Simulation summary

We ran an optimally tuned hybrid with spin-orbit coupling on AlCdCuTe3 [Cm, no. 8] and found that its calculated electronic band gap is 1.7 eV. We ran HSE06 on V8GaZn16Bi7O48 [P1, no. 1] and found that its calculated electronic band gap is 4.0 eV. When FeSiB [Cmcm, no. 63] is calculated with r²SCAN, the largest site-resolved magnetic moment is 2.49 Bohr magnetons, the saturation magnetic polarisation J_s is 0.96 T, the absolute value of the spin polarization at E_F is 28 % and the energetic preference for ferromagnetism over the lowest-lying alternative ordering is 86 meV per magnetic atom. When GaZn2PN4 [I-4, no. 82] is calculated with r2SCAN+rVV10, the E_form is -0.7 eV/atom. We ran r²SCAN on the AgCu18Sr17P18 (201) surface [C2, no. 5] and found that its E_surf is 1.0 J/m2. We ran r2SCAN+rVV10 on Bi4PdPr2 [P-4m2, no. 115] and found that its V/N is 29 Å3/atom. When silver indium telluride chalcopyrite is calculated with the study of doping limits (r2SCAN, against HSE06's band edges), the n-type Fermi-level pinning position below the conduction band edge is -0.01 eV, the p-type doping limit relative to the valence band maximum is -0.14 eV and the lower of the two doping limits, each measured into the gap from its band edge is -0.14 eV. When HfAg16Si7S24 [P1, no. 1] is calculated with r2SCANh, the magnetic moment per atom is 0.0 μB/atom. We ran HSE06 without dispersion (on r2SCAN+rVV10's structures) on Mg(IO3)2 [P3] (scheme: MBD-FI, parts: layers) and found that its HSE06 exfoliation energy without dispersion correction is 35.7 meV Å⁻². We ran r2SCAN+U on Mn15ZnO4F24 [Cm, no. 8] and found that its E_form is -2.7 eV/atom. We ran r²SCAN on Pt4Mg3Li [P4/mmm, no. 123] and found that its V/N is 15 Å3/atom. We ran r2SCAN+rVV10 on Ag2GeS3 [P2_12_12_1, no. 19] and found that its magnetic moment per atom is 0.0 μB/atom.